## CdB2TiO6 (No. 148)
DFT (PBEsol) results
calculated energy gap: 2.76 eV

## Y2RhAuAl4 (No. 38)
r2SCAN meta-GGA results
calculated energy gap: 0.00 eV

## AgTi4 (No. 139), +4.5% shear deformation between [100] and [001]
HSE06 hybrid DFT results
calculated energy gap: 0.00 eV

## AlB2N3 (I-4m2), at 12 GPa
mBJ results
calculated energy gap: 4.77 eV

## ZrRu2Si (No. 225), at 3 gigapascals
HSE06 hybrid DFT results
calculated energy gap: 0.92 eV

## Cs2CaTe2 (Ibam)
LMBJ results
calculated energy gap: 3.49 eV

## NaAg2TlCl6 (No. 146)
vdW-DF3-opt2 results
calculated energy gap: 0.59 eV

## Mg6Se5O (No. 157)
RS-DDH results
calculated energy gap: 3.45 eV

## monoclinic Ba2BiSbO6
HSE06 hybrid DFT results
calculated energy gap: 2.86 eV

## Na2BiInS4 (No. 10)
DFT-LDA results
calculated energy gap: 0.94 eV

## ordered Ba0.5Sr0.5Ge2As2 (No. 10), using the BaSrGe4P4 cell parameters
HSE06 hybrid DFT results
calculated energy gap: 0.00 eV

## MgHg2ZnS4 (P3m1)
HSE06 hybrid DFT results
calculated energy gap: 1.39 eV